Simulation summary

O vacancy plus added NH near the interface between amorphous La2O3 and the amorphous SiO2 beneath it, 1.8 Å from interface 1 on the amorphous La2O3 side by TASK (remark: one site in one model; shallow levels aren't counted; the passivant doesn't stay bonded at the defect; includes a wider rearrangement of the stack; a more oxidized form may be more stable; its depth differs with its charge) -> stable charge state at the VBM of amorphous La2O3 6 e, q(E_F = E_CBM), a-La2O3 -2 e